Task: estimate the PBEsol result for PbS3Si [R3c] (-2% uniaxial strain along [0001]).
Answer: volume 26.4 Å³ per atom

Q: What does PET-OMAD-S+D3(BJ) (machine-learned potential) give for SmSI-type ClHfN (+2.4% biaxial strain in the (0001) plane)?
A: The volume is 16.5 Å³ per atom.